nickel, (001) facet, 8.7 Å film by PBEsol => vacuum work function 5.1 eV; vs experiment: work function 5.22 eV ((001) face)
Mo1 Si4 W1 [C2/m], (100) facet, 15.6 Å film by PBEsol => vacuum work function 4.5 eV